Computed values

Calculations on Cd2Mg5O7 (R3m) with r2SCAN meta-GGA yield an electron band mass of 0.44 m₀. With DFT-LDA, we obtain for InAl2P2Sb (I-4m2) (remark: doubtful) an electron band mass of 0.37 m₀. Calculations on ZrSnPtSe6 (zirconium tin platinum selenide) (Cm) with r2SCAN meta-GGA yield an electron band mass of 0.75 m₀. With DFT (PBEsol), we obtain for ordered Mo0.75W0.25O3 (P1) an electron band mass of 0.54 m₀. Calculations on MgSn3O4 (magnesium tin oxide) (Pmm2) with HSE06 hybrid DFT yield an electron band mass of 0.39 m₀. With r2SCAN meta-GGA, we obtain for CsRbAgSb (cesium rubidium silver antimonide) (P21/m) (remark: doubtful) an electron band mass of 0.45 m₀. With HSE06 hybrid DFT, we obtain for Ca3Ga2Sb4 (calcium gallium antimonide) (C2/c) an electron band mass of 0.33 m₀. Calculations on CsRbInGaO4 (I-4) with DFT (PBEsol) yield an electron band mass of 0.35 m₀. With r2SCAN meta-GGA, we obtain for Cs4KClI4 (Immm) an electron band mass of 0.37 m₀. Calculations on ordered Mg0.5Hg0.5S (I-42d) with HSE06 hybrid DFT yield an electron band mass of 0.21 m₀. Calculations on Cs3SO4H (P-43m) with vdW-DF2 yield an electron band mass of 0.44 m₀. With r2SCAN meta-GGA, we obtain for AgAuCuPSe4 (I-4) (remark: doubtful: the gap is so narrow that the bands may be inverted) an electron band mass of 0.04 m₀. With rMGGAC, we obtain for Cs4Li4Te3S (I4mm) (remark: doubtful) an electron band mass of 0.77 m₀. Calculations on ordered Sn0.2Si0.7Ge0.1 (Cm) with HSEsol yield an electron band mass of 0.26 m₀. Calculations on LiGeP (R3m) with DFT (PBEsol) (remark: doubtful: the gap is so narrow that the bands may be inverted) yield an electron band mass of 0.29 m₀. With r2SCAN meta-GGA, we obtain for CsKSe6At2 (R3) an electron band mass of 0.61 m₀. With SCAN+rVV10, we obtain for Al5PAs3Sb (Imm2) (remark: doubtful) an electron band mass of 0.35 m₀. Calculations on InGaB2N4 (I-42m) with r2SCAN+D3(BJ) yield an electron band mass of 0.28 m₀. Calculations on PbCd3Se4 (lead cadmium selenide) (Cm) with r2SCAN+rVV10 yield an electron band mass of 0.33 m₀. With PBEsol+D3(BJ), we obtain for ordered InP0.6As0.4 (I-4m2) (remark: doubtful: the gap is so narrow that the bands may be inverted) an electron band mass of 0.02 m₀. With r2SCAN+D3(BJ)-ATM, we obtain for Cs4BeSb2 (cesium beryllium antimonide) (R-3m) an electron band mass of 0.34 m₀. Calculations on InAl4AsSb4 (R3m) with HSE06 hybrid DFT yield an electron band mass of 0.10 m₀. Calculations on intermetallic Ti2Ru3Sn (P-3m1) with HSE06 hybrid DFT yield an electron band mass of 0.72 m₀. With DFT-LDA, we obtain for W3MoSe4Te4 (Pmm2) (remark: doubtful) an electron band mass of 0.69 m₀.